DFT results

Within r2SCAN+rVV10, Fr2NpS3 (C2/c) is found to have an avg. Bader vol. (Fr) of 45.1 Å³, an avg. Bader vol. (Np) of 21.8 Å³ and an avg. Bader vol. (S) of 37.4 Å³. La3Y4S8 (C2/m) was studied in r2SCAN, where its avg. Bader vol. (La) equals 21.6 Å³, its avg. Bader vol. (Y) equals 15.7 Å³ and its avg. Bader vol. (S) equals 30.0 Å³. Within r2SCAN, Y2AlSn2 (Immm) is found to have an avg. Bader vol. (Y) of 18.0 Å³, an avg. Bader vol. (Al) of 21.0 Å³ and an avg. Bader vol. (Sn) of 35.0 Å³. Within r2SCAN, Na2RhCuH6 (P-3m1) is found to have an avg. Bader vol. (Na) of 10.0 Å³, an avg. Bader vol. (Rh) of 17.5 Å³, an avg. Bader vol. (Cu) of 17.5 Å³ and an avg. Bader vol. (H) of 9.4 Å³. C12H8FeN2 (P21/m) was studied in r2SCAN+rVV10, where its avg. Bader vol. (N) equals 22.1 Å³, its avg. Bader vol. (H) equals 6.2 Å³, its avg. Bader vol. (Fe) equals 10.1 Å³ and its avg. Bader vol. (C) equals 10.2 Å³. TaRuIrZn (F-43m) was studied in r2SCAN, where its avg. Bader vol. (Ta) equals 12.1 Å³, its avg. Bader vol. (Ru) equals 16.5 Å³, its avg. Bader vol. (Ir) equals 19.5 Å³ and its avg. Bader vol. (Zn) equals 10.5 Å³. RbFeF4 (P4/mbm) was studied in r2SCAN+U, where its avg. Bader vol. (Rb) equals 26.1 Å³, its avg. Bader vol. (Fe) equals 7.1 Å³ and its avg. Bader vol. (F) equals 14.9 Å³. Within r2SCAN+rVV10, AgInAl4Te8 (C2) is found to have an avg. Bader vol. (Ag) of 24.7 Å³, an avg. Bader vol. (In) of 24.2 Å³, an avg. Bader vol. (Al) of 8.7 Å³ and an avg. Bader vol. (Te) of 45.4 Å³. Within r2SCAN, LaY2Mg6 (P6/mmm) is found to have an avg. Bader vol. (La) of 32.5 Å³, an avg. Bader vol. (Y) of 25.2 Å³ and an avg. Bader vol. (Mg) of 22.8 Å³. Within r2SCAN+rVV10, Na2PbTcCl8 (P2/m) is found to have an avg. Bader vol. (Na) of 9.3 Å³, an avg. Bader vol. (Pb) of 24.8 Å³, an avg. Bader vol. (Tc) of 12.5 Å³ and an avg. Bader vol. (Cl) of 32.0 Å³. Within r2SCAN, AuZn2 (Cmcm) is found to have an avg. Bader vol. (Au) of 20.6 Å³ and an avg. Bader vol. (Zn) of 12.4 Å³. Ni4Pd2Pt (Cmmm) was studied in r2SCAN, where its avg. Bader vol. (Ni) equals 10.5 Å³, its avg. Bader vol. (Pd) equals 15.8 Å³ and its avg. Bader vol. (Pt) equals 16.1 Å³. Ca2Rh2As (C2/c) was studied in r2SCAN, where its avg. Bader vol. (Ca) equals 14.0 Å³, its avg. Bader vol. (Rh) equals 25.1 Å³ and its avg. Bader vol. (As) equals 23.4 Å³. Within r2SCAN, K4BaH6 (Cmcm) is found to have an avg. Bader vol. (K) of 23.8 Å³, an avg. Bader vol. (Ba) of 30.3 Å³ and an avg. Bader vol. (H) of 19.5 Å³. Within r2SCAN, Ca2Ga5Ge (Cmcm) is found to have an avg. Bader vol. (Ca) of 14.5 Å³, an avg. Bader vol. (Ga) of 21.5 Å³ and an avg. Bader vol. (Ge) of 29.6 Å³. Within r2SCAN, La2HfO5 (Cmcm) is found to have an avg. Bader vol. (La) of 20.8 Å³, an avg. Bader vol. (Hf) of 10.7 Å³ and an avg. Bader vol. (O) of 17.4 Å³. CrCoP (P-62m) was studied in r2SCAN, where its avg. Bader vol. (Cr) equals 9.5 Å³, its avg. Bader vol. (Co) equals 10.5 Å³ and its avg. Bader vol. (P) equals 14.4 Å³. Within r2SCAN, In(SeO3)(OH) (P-1) is found to have an avg. Bader vol. (In) of 11.7 Å³, an avg. Bader vol. (H) of 2.0 Å³, an avg. Bader vol. (Se) of 17.5 Å³ and an avg. Bader vol. (O) of 15.0 Å³. Within r2SCAN+rVV10, K2SrCeTe4 (P2/m) is found to have an avg. Bader vol. (K) of 22.8 Å³, an avg. Bader vol. (Sr) of 20.4 Å³, an avg. Bader vol. (Ce) of 21.8 Å³ and an avg. Bader vol. (Te) of 53.6 Å³. Within r2SCAN+rVV10, Na(NH3)2Br (C2/c) is found to have an avg. Bader vol. (Na) of 9.8 Å³, an avg. Bader vol. (N) of 19.5 Å³, an avg. Bader vol. (H) of 4.3 Å³ and an avg. Bader vol. (Br) of 44.7 Å³. ZnCm6Si2S14 (P3) was studied in r2SCAN, where its avg. Bader vol. (Zn) equals 11.1 Å³, its ⟨V_Bader⟩(Cm) equals 19.2 Å³, its avg. Bader vol. (Si) equals 5.3 Å³ and its avg. Bader vol. (S) equals 25.9 Å³. Within r2SCAN, Ta2Fe5SiB2 (P4/mbm) is found to have an avg. Bader vol. (Ta) of 12.1 Å³, an avg. Bader vol. (Fe) of 10.7 Å³, an avg. Bader vol. (Si) of 11.7 Å³ and an avg. Bader vol. (B) of 7.8 Å³. Within r2SCAN, Ti3Ir4Al8 (Fm-3m) is found to have an avg. Bader vol. (Ti) of 10.5 Å³, an avg. Bader vol. (Ir) of 35.1 Å³ and an avg. Bader vol. (Al) of 6.3 Å³. Within r2SCAN, Mg4NiBi (Immm) is found to have an avg. Bader vol. (Mg) of 8.9 Å³, an avg. Bader vol. (Ni) of 37.3 Å³ and an avg. Bader vol. (Bi) of 56.6 Å³. CaMg2F6 (C2/m) was studied in r2SCAN, where its avg. Bader vol. (Ca) equals 12.2 Å³, its avg. Bader vol. (Mg) equals 4.5 Å³ and its avg. Bader vol. (F) equals 16.0 Å³. Within r2SCAN+rVV10, SiSe2 (P-4m2) is found to have an avg. Bader vol. (Si) of 8.8 Å³ and an avg. Bader vol. (Se) of 32.8 Å³. Ca5Si2Sb (I4/mcm) was studied in r2SCAN, where its avg. Bader vol. (Ca) equals 16.3 Å³, its avg. Bader vol. (Si) equals 38.9 Å³ and its avg. Bader vol. (Sb) equals 56.5 Å³. Ti5WZn4 (P4/mmm) was studied in r2SCAN, where its avg. Bader vol. (Ti) equals 11.6 Å³, its avg. Bader vol. (W) equals 22.4 Å³ and its avg. Bader vol. (Zn) equals 18.9 Å³. Li2PbTcCl8 (P-1) was studied in r2SCAN+rVV10, where its avg. Bader vol. (Li) equals 3.8 Å³, its avg. Bader vol. (Pb) equals 24.5 Å³, its avg. Bader vol. (Tc) equals 12.4 Å³ and its avg. Bader vol. (Cl) equals 30.7 Å³. La3Al5S12 (Ia-3d) was studied in r2SCAN, where its avg. Bader vol. (La) equals 20.5 Å³, its avg. Bader vol. (Al) equals 5.1 Å³ and its avg. Bader vol. (S) equals 29.2 Å³. Within r2SCAN, Y3Rh4Si4 (Immm) is found to have an avg. Bader vol. (Y) of 14.9 Å³, an avg. Bader vol. (Rh) of 21.8 Å³ and an avg. Bader vol. (Si) of 16.3 Å³. Within r2SCAN+rVV10, AsF5 (P63/mmc) is found to have an avg. Bader vol. (As) of 6.1 Å³ and an avg. Bader vol. (F) of 15.1 Å³.